Computed values

According to revTPSS, tetragonal ScMn2Co4Ga in P4/mmm, #123 has a density of 7.99 g/cm³ and a states at Fermi level of 0.45 per eV per atom.
At the DFT-HSE06 level, ScIrS3 in Pnma shows a calculated band gap of 1.68 eV.